## tetragonal NaGaTe2 in I4/mcm, No. 140
r2SCAN+rVV10 results
density: 5.10 g/cm³
energy above competing phases: -6 meV/atom
cohesive energy: 3.00 eV/atom

## orthorhombic Rb2NaLaSb2 in Ibam, No. 72
DFT (r2SCAN) results
density: 3.75 g/cm³
cohesive energy: 2.78 eV/atom

## Ba2SmIrO6 in Fm-3m
DFT (PBE) results
density: 7.68 g/cm³
energy above competing phases: -47 meV/atom
states at Fermi level: 0.30 per eV per atom

## LiFe5O8 in P63mc
r2SCAN+U results
density: 4.77 g/cm³
energy above competing phases: 34 meV/atom
lab value: Li0.5Fe2.5O4 (P4332): density = 4.75 g/cm³ (ordered structure, x-ray)

## tavorite-type Fe(SO4)F in C2/c, No. 15
DFT (PBE) results
density: 3.22 g/cm³
cohesive energy: 4.53 eV/atom

## BaSiB2O6 in P21/c
DFT (r2SCAN) results
density: 4.12 g/cm³
cohesive energy: 6.52 eV/atom

## orthorhombic RbCuZrS3 in Cmmm, No. 65
r2SCAN+rVV10 results
density: 4.14 g/cm³
energy above competing phases: 10 meV/atom
cohesive energy: 4.86 eV/atom

## trigonal MgZr2H6 in P-3m1, No. 164
DFT (r2SCAN) results
density: 4.35 g/cm³
cohesive energy: 3.52 eV/atom
states at Fermi level: 0.14 per eV per atom